PET-OMat-S (machine-learned potential) predicts that In₇P₅Sb₂ [R3m] has a volume of 29 Å^3/atom. SOGGA gives PuCl₃ (plutonium(III) chloride) [P6₃/m] (ε_biax = +3% in the (0001) plane) (remark: doubtful) an electronic density of states near the Fermi level (within about 0.2 eV) of 2.346 states/eV per atom and a spin polarization near the Fermi level of 100 %.